First-principles data

DFT (LDA) predicts that a boron-on-silicon substitution in TiOsRuSi (space group #216) (1/8 substitution) (remark: doubtful: it includes the strain energy of another functional's geometry) has a substitutional energy of 2.8 eV.
AM05 predicts that the (001) surface of Ti2NbIn (space group Cmcm) (9.4 Å film) (remark: doubtful: it includes the strain energy of another functional's geometry) has a γ_surf of 2.0 J/m2.
TM gives an aluminum-on-zinc substitution (site 4 of 5) in MgHg₂Zn₅S₈ (space group #156) (1/15 substitution) (remark: doubtful: it includes the strain energy of another functional's geometry) a substitutional energy of 0.2 eV.
vdW-DF-cx predicts that the (100) face of Ag₃Zn₄Al₄ (space group #2) (9.4-Å-thick slab) (remark: doubtful: it includes the strain energy of another functional's geometry) has a γ_surf of 1.4 J/m2.
DFT-HSE06 predicts that the (110) surface of RbKNaSb (space group F-43m) (8.6 Å film) has a calculated Eg of 0.7 eV.
MACE-MPA-0 (machine-learned potential) predicts that H-type La₂Si₂O₇ has a formation energy of -3.4 eV/atom.
DFT (LDA) gives the (101) face of La₂NiAl₄Ge₂ (space group #139) (16.6-Å-thick slab) a density of states within about 0.2 eV of the Fermi energy of 0.471 states/eV per atom.
optB88-vdW gives a neutral copper-on-aluminum antisite in IrCuAl₂ (space group #225) (periodic cell with 32 atoms) a density of states within about 0.4 eV of the Fermi energy of 0.354 states/eV per atom.
rMS-RPBEl gives a neutral copper vacancy in Cs₂Cu₃SnF₁₂ (space group #166) (periodic cell with 36 atoms) (remark: not the ground state; doubtful: the moment doesn't fit the electron count, so bands are partly filled on this k-mesh) a total magnetization of the cell of 4.248 Bohr magnetons and a maximum local spin moment of 0.929 Bohr magnetons.
MACE-MPA-0 (machine-learned potential) predicts that the (101̄1) face of Zr₆Mn₇ (space group #166) (8.4-Å-thick slab) has a γ_surf of 1.9 J/m2.
r²SCAN+SOC predicts that the (112̄0) face of Nb₃V₄Sn₂ (space group #164) (6.7-Å-thick slab) has a density of states within about 0.2 eV of the Fermi energy of 1.037 states/eV per atom.
DFT-PBEsol predicts that a neutral nickel-on-iron antisite in Fe₂Ni₇ (space group #162) (27-atom cell, Ni-rich growth conditions) has an E_f of -0.2 eV.
DFT-r2SCAN predicts that the (0001) face of Ca₃Mg₄Y₂ (space group #164) (10.2-Å-thick slab) (remark: doubtful) has a density of states within about 0.2 eV of the Fermi energy of 0.981 states/eV per atom.
optB88-vdW gives the (101) face of BaPbCl₄ (space group #123) (12.2-Å-thick slab) a CBM depth below vacuum of 3.7 eV.
DFT-HSE06 gives Sc substituting for La in La2Y2Zr3O12 (space group R-3) (1 in 4) a substitutional energy of 0.3 eV.
DFT-PBEsol gives Ru substituting for Fe in MgFe2O4 (space group P2/m) (1 in 8) a substitutional energy of 2.9 eV.
DFT-r2SCAN gives Sc3SnO (space group Pm-3m) a density of states within about 0.4 eV of the Fermi energy of 0.930 states/eV per atom.
DFT-r2SCAN predicts that V₂Ir₉Ni (space group #123) has a density of states within about 0.4 eV of the Fermi energy of 0.828 states/eV per atom.
MACE-MPA-0+D3(BJ) (machine-learned potential) gives an atomically thin sheet of Mo₂S₂SeTe (space group #6) (2-layer slab) a cleavage energy Ecl of 0.6 J/m2.
DFT-PBEsol gives a titanium-on-palladium substitution (site 2 of 2) in TiAl3-type Pd₃In (space group #139) (1/24 substitution) a substitutional energy of -0.6 eV.
r²SCAN+D3(BJ)-ATM predicts that a neutral copper vacancy in CuF₃ (space group #182) (periodic cell with 24 atoms) (remark: doubtful: the cells may be in different spin or electronic states, so their differences needn't come from the stated change) has a total magnetization of the cell of 1 Bohr magnetons.
vdW-DF-C09 predicts that a germanium-on-titanium substitution in HfZrTi₂N₄ (space group #123) (1/8 substitution) (remark: doubtful: it includes the strain energy of another functional's geometry) has a substitutional energy of 5.3 eV.
DFT-r2SCAN gives the (100) face of CrFeCo₂ (space group #119) (6.9-Å-thick slab) (remark: doubtful) a magnetic moment of 1.5 μB/atom.
DFT-r2SCAN gives a germanium-on-gallium substitution in Ag₂Ga₂S₃Te (space group #5) (1/8 substitution) a substitutional energy of 2.0 eV.